Compound  Symmetry  System  Functional  Remark  Result
wurtzite GaN  P63mc  +2% uniaxial strain along [1-100]  PET-MAD-S 1.6 (machine-learned potential)  -  elastic strain energy 4.056 meV per atom; uniaxial tensile stress (negative in compression) 5.777 GPa
Mg5O6Zn  P31m  +0.75% shear strain between [11-20] and [0001]  MACE-MPA-0+D3(BJ) (machine-learned potential)  -  elastic strain energy 0.103 meV per atom; shearing stress 0.374 GPa
cubic CeO2  -  -2% biaxial strain in the (111) plane  PBEsol  -  elastic strain energy 9.419 meV per atom; average in-plane stress (tensile positive) -5.694 GPa
cubic CTi2  -  -0.5% biaxial strain in the (001) plane  GFN1-xTB (tight binding)  -  elastic strain energy 0.395 meV per atom; average in-plane stress (tensile positive) -1.536 GPa
GeHfN8Si4  I-4  -4.5% biaxial strain in the (001) plane  PBE  -  elastic strain energy 34.09 meV per atom; average in-plane stress (tensile positive) -10.91 GPa
AgAl3Cu  P3m1  -0.8% biaxial strain in the (0001) plane  PET-OMat-S (machine-learned potential)  -  elastic strain energy 1.088 meV per atom; average in-plane stress (tensile positive) -1.311 GPa
MgS3TeZn3  P3m1  +3% uniaxial strain along [11-20], other dimensions held  PBEsol  -  elastic strain energy 5.875 meV per atom; uniaxial tensile stress (negative in compression) 2.771 GPa
In3GaN4  Pm  +4.5% shear strain between [001] and [010]  r2SCAN+D4  -  elastic strain energy 5.796 meV per atom; shearing stress 2.864 GPa
BaSrTi2O6  Fm-3m  +0.5% uniaxial strain along [110]  rigid-ion Morse (force field)  -  elastic strain energy 0.233 meV per atom; uniaxial tensile stress (negative in compression) 1.195 GPa
CSi  Imm2  -1.5% biaxial strain in the (001) plane  Tersoff (force field)  doubtful: it relaxed to a cell whose proportions differ from the given one's by over 8%  elastic strain energy 10.01 meV per atom; average in-plane stress (tensile positive) -10.38 GPa
AlO3Sc  R32  +1.5% biaxial strain in the (10-10) plane, other dimensions held  PBE  -  elastic strain energy 6.020 meV per atom; average in-plane stress (tensile positive) 6.360 GPa
Co3NiSi8  R-3m  +1% biaxial strain in the (10-10) plane  PET-OMat-S (machine-learned potential)  -  elastic strain energy 1.968 meV per atom; average in-plane stress (tensile positive) 2.347 GPa